Calculated properties

amorphous In-Zn oxide (In:Zn = 1:1), H atom (of a hydroxyl; nearest O at 0.980 and 1.84 Å; its O has Zn at 2.03 Å (which has 4 O), In at 2.22 Å (6 O), In at 2.41 Å (5 O)) at interstitial H (charge +1; as a hydroxyl; nearest metals In at 2.4 Å, Zn at 2.4 Å, In at 2.7 Å, Zn at 2.7 Å and In at 2.7 Å) by DFT-r2SCAN (remark: such values missed their lab check, which had only other elements; a learned potential made the glass) -> C_Q (e²qQ/h) of ²H 0.252 MHz, quadrupolar asymmetry parameter η$_{Q}$ 0.04
an N vacancy near the interface of SiO2 on Si3N4 (model 2), 0.4 Å into the amorphous SiO2 from interface 2, at a site bonded to 3 Si by DFT-r2SCAN (remark: one site in one model; a metastable level in HSE06; includes a wider rearrangement of the stack; the defect moves or rebonds away from this site; the same calculation in HSE06 missed its lab check) -> +1/0 trap level above the valence band edge of amorphous Si$_{3}$N$_{4}$ 2.20 eV
N diffusion toward the bulk at the Si/Ti-terminated (131) face of TiSi$_{2}$ in the C54 phase, cell axes ordered a < b < c, 1.4 N/nm², surface → subsurface (0–2.15 Å), most stable sites by r²SCAN+rVV10 on rescaled rev-vdW-DF2 geometries (remark: not checked against measurements) -> effective barrier for the overall process, ZPE not included 1.50 eV
HfH(NH)Cl* → HfHCl* + NH* on Hf/N-terminated HfN(100) by RPBE//rev-vdW-DF2 (remark: this method puts whole depositions too far uphill) -> surface reaction energy ΔE, each adsorbate in its own cell 1.65 eV